At the DFT-PBEsol level, the band of the Zr-O stretch of OH bonded to Zr (mixed with the motion of the slab's own bonds; one mode per cell) at the reacting site after the step Zr-O-H* + HfCl4 → Zr-O-HfCl3* + HCl (earlier: ZrCl4 binds at O-H and loses Cl as HCl, then H2O replaces the grafted group's Cl with OH, releasing HCl (three times)) on Q³ α-cristobalite SiO₂(101) surface (4.9 SiOH nm⁻²) (in-plane cell area of 1.6 nm²) (remark: not checked against measurements; the product may have lower forms; less sure, as it couples to atoms that were held; rough, from few k-points) shows a per-cell infrared absorption intensity summed over x and y in the surface plane of 180 km/mol.